When the (100) surface of CsGaSe2 (C2/c) (10.5 Å film) is calculated with HISS, the IP is 5.71 eV.
When LaRhGeO (#129) is calculated with DFT (r2SCAN), the cell parameter a is 4.130 Å, the unit-cell parameter c is 8.663 Å, the crystal density is 7.428 g/cm3, the average nearest-neighbor distance is 2.405 Å and the shortest interatomic distance d<sub>min</sub> is 2.383 Å.
When the Cr<sub>4</sub>AlGeC<sub>2</sub> (11-20) surface (#187) (5.7 Å film) is calculated with hybrid DFT (HSE06), the density of states within about 0.2 eV of the Fermi energy is 0.193 states/eV per atom, the DOS spin polarization near E<sub>F</sub> is -6.70 % and the largest single-site spin moment (m<sub>max</sub>) is 2.851 μ_B.
We ran DFT (r2SCAN) on the point defect Si<sub>Al</sub> (next to 6 Al, 3 Co, 4 Ir and 1 Pt) in Ir<sub>2</sub>Co<sub>2</sub>PtAl<sub>5</sub> (#2) (1 in 15) and found that its energy of substitution is 0.73 eV.
We ran r²SCAN+D3(BJ)-ATM on V<sub>2</sub>SiO<sub>5</sub> (#141) and found that its largest single-site spin moment (m<sub>max</sub>) is 1.672 μ_B.
When the SrAgIn<sub>2</sub> (11-20) surface (#166) (9.3 Å film) is calculated with DFT (LDA), the theoretical band gap is 0.00 eV.
We ran HISS on Ca<sub>2</sub>Pd<sub>3</sub>Sb<sub>2</sub> (#12) and found that its density of states within about 0.2 eV of the Fermi energy is 0.313 states/eV per atom.
We ran DFT (r2SCAN) on the point defect Pt<sub>Rh</sub> (site 2 of 3) in Mg<sub>4</sub>FeRh<sub>5</sub> (#123) (5% Pt) (remark: doubtful) and found that its density of states within about 0.4 eV of the Fermi energy is 0.460 states/eV per atom.
We ran DFT (r2SCAN) on the (100) surface of Hg2ZnS3 (Cmc21) (6.0 Å film) and found that its conduction band minimum below the vacuum level is 4.10 eV.
We ran DFT-PBEsol on the point defect O<sub>B</sub> in hexagonal titanium diboride (1 in 16) and found that its density of states within about 0.4 eV of the Fermi energy is 0.260 states/eV per atom.
When the point defect Pb<sub>Na</sub> in Na<sub>2</sub>MgH<sub>4</sub>Se<sub>2</sub>O<sub>10</sub> (#2) (1 in 4) is calculated with AM05 (remark: doubtful), the theoretical maximum bandgap in the neighbourhood of the Fermi energy is 1.292 eV.
We ran PET-MAD-S 1.6 (machine-learned potential) on MgZrPdAg (#216) and found that its modulus of rigidity (Hill average) is 26.84 GPa, its VRH-averaged elastic modulus E is 73.60 GPa, its stiffness matrix element C11 is 116.9 GPa, its stiffness matrix element C12 is 84.23 GPa, its stiffness matrix element C44 is 37.47 GPa and its ν (Hill average) is 0.371.